Within B2GP-PLYP-D3(BJ)//ωB97X-D3(BJ), the gas-phase ion-pair formation e⁻ + Ta(NEt)I3 → TaI3⁻ + NEt⁺ (rearranged) + e⁻ (remark: not checked against measurements; the double hybrid and the other functionals disagree) is found to have a thermochemical threshold energy at 0 K of 11.84 eV.